Calculated properties

* dissociation of adsorbed CH3CH2NHCH3 into adsorbed CH3CHNHCH3 and H on Ru(0001): optB88-vdW//rev-vdW-DF2 (remark: the same calculation in rev-vdW-DF2 missed its lab check) activation barrier relative to the adsorbed reactant 0.67 eV, E_TS − E(gas-phase reactant) -0.79 eV